Computed values

formula; symmetry; functional; energy of formation [eV/atom]
triclinic FrWCl7; P-1, #2; r²SCAN; -1.29
monoclinic KBa5Hf4OsTcO18; P2/m, #10; r²SCAN; -3.09
Zr5B3; Cmcm; r²SCAN; -0.52
monoclinic Cu2MnTiO6; P2/m, #10; r2SCAN+U; -1.85